Simulation summary

According to r2SCAN+rVV10, the reaction Si-CH3 + H2S → Si-SH + CH4 of one molecule with one Si-CH3 bond in porous carbon-doped oxide (SiCOH) with a methyl-to-silicon ratio of 2:3 (Si27C18O45H54 supercell) (at one 1.84 Å bond picked as typical, with the attacked Si bonded to O at 1.62, O at 1.62, O at 1.64 and C at 1.84 Å, and the leaving C to H at 1.09, H at 1.09, H at 1.10 and Si at 1.84 Å at angles of 111°, 111° and 111° to the bond, in the product) (remark: the glass is a bond-switching model) has a distance from the attacked Si to the molecule's S of 2.12 Å.